When an O atom (bonded to C, and to Zr of the surface) of intact adsorbed acetone on hydroxylated monoclinic ZrO2(-111), with 4.5 bridging OH per nm² (coverage 0.75 per nm²) is calculated with r2SCAN ΔSCF on r2SCAN+rVV10 geometries (remark: its lab check passed, but had no case like this; a bond of the surface opens), the O 1s BE (vs. E<sub>vac</sub> of the adsorbate-free surface, one-point calibration to experiment) is 535.27 eV, the O 1s relative binding energy (substrate line set to zero) is 0.61 eV, the initial-state contribution to the substrate-referenced oxygen 1s binding-energy shift is -0.10 eV and the final-state component of the O 1s CLS (referenced to the substrate line) is 0.71 eV.

When a surface O atom (bonded to O and 3 Hf; 3.4 Å below the adsorbate-free surface's top heavy atom) beside reacted F2 (split into 2 × F (on Hf)) on (001)-oriented monoclinic HfO<sub>2</sub> after surface hydroxylation (7.6 × 10¹⁴ OH/cm² in bridging sites) (at a coverage of 0.95/nm²) is calculated with HSE06 ΔSCF on r2SCAN+rVV10 geometries (remark: its lab check passed, but had no case like this; other products may be lower; less sure, as electrons probably drifted into a level that the hole pulls down), the O 1s BE (vs. E<sub>vac</sub> of the adsorbate-free surface, one-point calibration to experiment) is 538.08 eV and the O 1s relative binding energy (substrate line set to zero) is 2.77 eV.

We ran r2SCAN ΔSCF on r2SCAN+rVV10 geometries on a surface O atom (bonded to 2 Ta, and to Ti of the adsorbate; 1.8 Å below the adsorbate-free surface's top heavy atom) beside the adsorbed product of the step O-Ti(OiPr)3* + H2O → O-Ti(OH)(OiPr)2* + iPrOH (earlier: Ti(OiPr)4 binds at O-H and loses OiPr as iPrOH) on amorphous Ta<sub>2</sub>O<sub>5</sub> with a surface OH density of 4.7 nm⁻² (at a coverage of 0.79/nm²) (remark: its lab check passed, but had no case like this; one small patch, and a learned potential made the glass; the surface is metastable, as it has a lower form; the product may have lower forms) and found that its O 1s BE (vs. E<sub>vac</sub> of the adsorbate-free surface, one-point calibration to experiment) is 534.88 eV, its O 1s relative binding energy (substrate line set to zero) is -0.35 eV, its initial-state contribution to the substrate-referenced oxygen 1s binding-energy shift is -0.36 eV and its final-state component of the O 1s CLS (referenced to the substrate line) is 0.01 eV.

We ran r2SCAN ΔSCF on r2SCAN+rVV10 geometries on a surface O atom (bonded to 2 Zn, and to Sn of the adsorbate; 0.2 Å above the adsorbate-free surface's top heavy atom) beside the adsorbed product of the step O-H* + Sn(iPr)(NMe2)3 → O-Sn(iPr)(NMe2)2* + HNMe2 on hydroxylated (0001) surface of wurtzite ZnO with 5.6 bridging OH groups per nm² (at a coverage of 0.92/nm²) (remark: its lab check passed, but had no case like this; the slab has an unscreened polarization field; the slab's own field lowers the top's lines by roughly 0.2 eV against the substrate's; the product may have lower forms) and found that its O 1s BE (vs. E<sub>vac</sub> of the adsorbate-free surface, one-point calibration to experiment) is 532.28 eV, its O 1s relative binding energy (substrate line set to zero) is -1.00 eV and its initial-state contribution to the substrate-referenced oxygen 1s binding-energy shift is -0.96 eV.

When a surface O atom (bonded to 2 H; accepting an H bond from O, donating an H bond to F; 0.2 Å below the adsorbate-free surface's top heavy atom) beside reacted HF (split into F (on Ga) and H2O (with OH from the slab, with no bond to the surface)) on hydroxylated β-Ga2O3(010), with 5.8 terminal OH and 5.8 bridging OH per nm² (coverage 0.73 per nm²) is calculated with HSE06 ΔSCF on r2SCAN+rVV10 geometries (remark: its lab check passed, but had no case like this; other products may be lower), the O 1s BE (vs. E<sub>vac</sub> of the adsorbate-free surface, one-point calibration to experiment) is 539.04 eV and the O 1s relative binding energy (substrate line set to zero) is 3.29 eV.

We ran r2SCAN ΔSCF on r2SCAN+rVV10 geometries on a surface O atom (bonded to 3 Al; 2.5 Å below the adsorbate-free surface's top heavy atom; one of 2 alike) beside intact adsorbed acetic acid on hydroxyl-covered α-Al<sub>2</sub>O<sub>3</sub>(1-102) bearing 4.1 bridging and 4.1 terminal OH per nm² (at a coverage of 0.82/nm²) (remark: a bond of the surface opens) and found that its O 1s BE (vs. E<sub>vac</sub> of the adsorbate-free surface, one-point calibration to experiment) is 534.88 eV, its O 1s relative binding energy (substrate line set to zero) is -0.94 eV, its initial-state contribution to the substrate-referenced oxygen 1s binding-energy shift is -1.26 eV and its final-state component of the O 1s CLS (referenced to the substrate line) is 0.32 eV.

When a surface O atom (bonded to In, and to W of the adsorbate; 1.0 Å above the adsorbate-free surface's top heavy atom) beside reacted WF6 (split into F5W (on In and O) and F (on In)) on bixbyite In<sub>2</sub>O<sub>3</sub> exposing an adsorbate-free (111) plane (at a coverage of 0.56/nm²) is calculated with HSE06 ΔSCF on r2SCAN+rVV10 geometries (remark: its lab check passed, but had no case like this; other products may be lower; less sure, as electrons probably drifted into a level that the hole pulls down), the O 1s BE (vs. E<sub>vac</sub> of the adsorbate-free surface, one-point calibration to experiment) is 537.17 eV and the O 1s relative binding energy (substrate line set to zero) is 2.27 eV.

We ran r2SCAN ΔSCF on r2SCAN+rVV10 geometries on an O atom (in C5H15N2O3Sn; bonded to O and Sn) of the adsorbed product of the step O-SnMe(NMe2)2* + O3 → O-Sn(NMe2)2(OOOMe)* (earlier: SnMe(NMe2)3 binds at O-H and loses NMe2 as HNMe2) on α-cristobalite SiO2(101) with 4.9 single silanols per nm² (coverage 0.61 per nm²) (remark: its lab check passed, but had no case like this; the product may have lower forms; less sure, as electrons probably drifted into a level that the hole pulls down) and found that its O 1s BE (vs. E<sub>vac</sub> of the adsorbate-free surface, one-point calibration to experiment) is 538.24 eV, its O 1s relative binding energy (substrate line set to zero) is 0.26 eV and its final-state component of the O 1s CLS (referenced to the substrate line) is -1.05 eV.

When an O atom (bonded to 2 W at 2.02 to 2.12 Å, 1 Zr at 2.17 Å and 1 La at 2.49 Å; bonded to the added La; 1.4 Å outside the electrode's outer plane that the polarization points towards) at La on Zr's site (2.7 Å into the orthorhombic Hf0.5Zr0.5O2 from the electrode's outer plane that the polarization points towards) in a stack of orthorhombic-phase Hf<sub>0.5</sub>Zr<sub>0.5</sub>O<sub>2</sub> layer contacted on both sides by W(001), with oxygen added at 6.0 atoms nm⁻² is calculated with LAK ΔSCF on r2SCAN geometries (remark: atoms' shifts narrowly missed their lab check; one small model of the interface; the stack has a lower, rebuilt form; includes a wider rearrangement of the stack; the oxide's binding energies are probably too high), the Fermi-level-referenced O 1s binding energy (calibrated with one measured line) is 530.42 eV.

When a surface O atom (bonded to H and 3 Y; 0.7 Å below the adsorbate-free surface's top heavy atom) beside reacted acetylacetone (enol) (split into C5H7O2 (on Y) and H (on O)) on OH-terminated bixbyite Y<sub>2</sub>O<sub>3</sub>(111) with a bridging OH density of 3.1 nm⁻² (at a coverage of 0.52/nm²) is calculated with PBEsol ΔSCF on r2SCAN+rVV10 geometries (remark: its lab check passed, but had no case like this; other products may be lower), the O 1s BE (vs. E<sub>vac</sub> of the adsorbate-free surface, one-point calibration to experiment) is 535.62 eV and the O 1s relative binding energy (substrate line set to zero) is 2.47 eV.

When an O atom (bonded to Ru, and to Si of the surface; one of 2 alike) of intact adsorbed RuO4 on OH/H-terminated Si<sub>0.5</sub>Ge<sub>0.5</sub>(100) (OH on Si and H on Ge of each dimer, alternating sides along the row) (at a coverage of 0.82/nm²) is calculated with HSE06 ΔSCF on r2SCAN+rVV10 geometries (remark: its lab check passed, but had no case like this; one random arrangement of the alloy; at best metastable, as a reacted form is lower; a bond of the surface opens; less sure, as electrons probably drifted into a level that the hole pulls down), the O 1s BE (vs. E<sub>vac</sub> of the adsorbate-free surface, one-point calibration to experiment) is 534.99 eV.

When a surface O atom (bonded to Si, and to Ti of the adsorbate; level with the adsorbate-free surface's top heavy atom) beside the adsorbed product of the step O-H* + Ti(NMe2)4 → O-Ti(NMe2)3* + HNMe2 on 4H-SiC(0001), with one OH on each top Si atom (coverage 1.02 per nm²) is calculated with HSE06 ΔSCF on r2SCAN+rVV10 geometries (remark: its lab check passed, but had no case like this; an idealized termination; the product may have lower forms), the O 1s BE (vs. E<sub>vac</sub> of the adsorbate-free surface, one-point calibration to experiment) is 535.09 eV.

When an O atom (in C6H5CoO; bonded to C) of the adsorbed product of the step CoCp(CO)2 → Co(C5H5)(CO)* + CO* on clean Pt(111) surface (at a coverage of 0.94/nm²) is calculated with r2SCAN ΔSCF on r2SCAN+rVV10 geometries (remark: its lab check passed, but had no case like this; not fully relaxed in its magnetic state; the product may have lower forms), the O 1s core-level binding energy relative to E<sub>F</sub> (calibrated against one experimental peak) is 531.09 eV.

We ran HSE06 ΔSCF on r2SCAN+rVV10 geometries on an O atom (in a molecule with no bond to the surface; bonded to C and Si; one of 3 alike) of intact adsorbed (3-aminopropyl)triethoxysilane on NH<sub>2</sub>/NH-terminated β-Si<sub>3</sub>N<sub>4</sub>(0001) with 6.0 NH<sub>2</sub> nm⁻² and 6.0 NH nm⁻² (at a coverage of 0.67/nm²) (remark: its lab check passed, but had no case like this) and found that its O 1s BE (vs. E<sub>vac</sub> of the adsorbate-free surface, one-point calibration to experiment) is 536.66 eV.

When an O atom (bonded to 3 Al of the surface; one of 2 alike) of the adsorbed product of the step O2 → O* + O* (O2 dissociates at its O-O bond) on clean Al(111) surface (at a coverage of 0.91/nm²) is calculated with PBEsol ΔSCF on r2SCAN+rVV10 geometries (remark: its lab check passed, but had no case like this; the product may have lower forms), the O 1s core-level binding energy relative to E<sub>F</sub> (calibrated against one experimental peak) is 531.12 eV.

We ran HSE06 ΔSCF on r2SCAN+rVV10 geometries on an O atom (in C2H4O; bonded to C, and to Ti of the surface) of reacted MeCHO (turned into C2H5O2 (with OH from the slab, on Ti)) on hydroxylated anatase TiO2(001), with 4.7 terminal OH per nm² (coverage 0.78 per nm²) (remark: the real surface's full reconstruction is left out; other products may be lower) and found that its O 1s BE (vs. E<sub>vac</sub> of the adsorbate-free surface, one-point calibration to experiment) is 536.53 eV and its O 1s relative binding energy (substrate line set to zero) is 0.78 eV.

We ran r2SCAN ΔSCF on r2SCAN+rVV10 geometries on a surface O atom (bonded to 2 H and Al; donating an H bond to Cl, donating an H bond to O; level with the adsorbate-free surface's top heavy atom) beside intact adsorbed AlCl3 on AlN(10-10), with one OH on each top Al and one H on each top N (coverage 1.08 per nm²) (remark: its lab check passed, but had no case like this; the surface is metastable, as it has a lower form; a bond of the surface opens) and found that its O 1s BE (vs. E<sub>vac</sub> of the adsorbate-free surface, one-point calibration to experiment) is 538.79 eV.

We ran HSE06 ΔSCF on r2SCAN+rVV10 geometries on an O atom (in C6H19N3OTa; bonded to H and Ta) of the adsorbed product of the step O-Ta(NMe2)4* + H2O → O-Ta(NMe2)3(OH)* + HNMe2 (earlier: Ta(NMe2)5 binds at O-H and loses NMe2 as HNMe2) on amorphous InGaZnO<sub>4</sub> with a surface OH density of 6.9 nm⁻² (at a coverage of 0.86/nm²) (remark: its lab check passed, but had no case like this; one small patch, and a learned potential made the glass; the surface is metastable, as it has a lower form; the product may have lower forms) and found that its O 1s BE (vs. E<sub>vac</sub> of the adsorbate-free surface, one-point calibration to experiment) is 536.27 eV and its O 1s relative binding energy (substrate line set to zero) is 1.74 eV.

We ran LAK ΔSCF on r2SCAN geometries on an added O atom (bonded to 1 Si at 1.58 Å and 1 Ti at 1.84 Å with an angle of 134°; 1.8 Å into the amorphous SiO2 from the electrode's outer plane) at interstitial O (1.8 Å into the amorphous SiO2 from the electrode's outer plane) in a stack of sandwich of non-crystalline SiO<sub>2</sub> between TiN(001) slabs (oxygen content raised by 1.7 atoms per nm²) (remark: atoms' shifts narrowly missed their lab check; one small model of the interface; the oxide's binding energies are probably too high) and found that its Fermi-level-referenced O 1s binding energy (calibrated with one measured line) is 530.63 eV.

When an O atom (bonded to 3 Zr at 2.02 to 2.12 Å; 3.5 Å from the defect's centre; 4.2 Å into the monoclinic ZrO2(010) from the electrode's outer plane) at interstitial F (2.1 Å into the monoclinic ZrO2(010) from the electrode's outer plane) in a stack of MIM structure with a monoclinic ZrO<sub>2</sub>(010) dielectric, TiN(001) electrodes and 5.5 × 10¹⁴ cm⁻² of excess O is calculated with PBEsol ΔSCF on r2SCAN geometries (remark: atoms' shifts narrowly missed their lab check; one small model of the interface; includes a wider rearrangement of the stack; the oxide's binding energies are probably too high), the Fermi-level-referenced O 1s binding energy (calibrated with one measured line) is 530.43 eV.

We ran LAK ΔSCF on r2SCAN geometries on an O atom (bonded to 3 Hf at 1.99 to 2.16 Å; 2.7 Å from the defect's centre; 4.4 Å into the monoclinic HfO2(010) from the electrode's outer plane) at H on O's site (1.7 Å into the monoclinic HfO2(010) from the electrode's outer plane) in a stack of Pt(111)/m-HfO<sub>2</sub>(010)/Pt(111) MIM stack (remark: atoms' shifts narrowly missed their lab check; one small model of the interface; the oxide's binding energies are probably too high) and found that its Fermi-level-referenced O 1s binding energy (calibrated with one measured line) is 530.18 eV.

When an O atom (in HO2; bonded to H and O; accepting an H bond from O, donating an H bond to O) of the adsorbed product of the step OH* + H2O2 → OOH* + H2O on rutile SnO<sub>2</sub>(110) bearing terminal and bridging OH at 4.7 and 4.7 nm⁻² respectively (at a coverage of 0.78/nm²) is calculated with PBEsol ΔSCF on r2SCAN+rVV10 geometries (remark: its lab check passed, but had no case like this; the product may have lower forms), the O 1s BE (vs. E<sub>vac</sub> of the adsorbate-free surface, one-point calibration to experiment) is 538.45 eV and the O 1s relative binding energy (substrate line set to zero) is 2.50 eV.

When an O atom (in Cl2MoO2; bonded to Mo) of reacted MoO2Cl2 (inserted into a surface Ge-Ge bond) on Ge(100)-(2×1), with one H on each dimer atom (coverage 0.78 per nm²) is calculated with HSE06 ΔSCF on r2SCAN+rVV10 geometries (remark: its lab check passed, but had no case like this; other products may be lower; less sure, as electrons probably drifted into a level that the hole pulls down), the O 1s BE (vs. E<sub>vac</sub> of the adsorbate-free surface, one-point calibration to experiment) is 535.53 eV.